crystal & space group & case & functional & calculated E$_{g}$ [eV] \\
\hline
tetragonal GeSi$_{4}$C$_{4}$Sn & No. 82 & - & LAK & 1.63 \\
orthorhombic CsPSO$_{2}$ & No. 71 & - & DFT-HSE06 & 4.79 \\
tetragonal InBSb$_{2}$ & No. 115 & +1.6% strain applied along the [001] axis & HISS+SOC & 0.00 \\
rhombohedral KHCl$_{2}$ & No. 166 & - & vdW-DF2 & 5.09 \\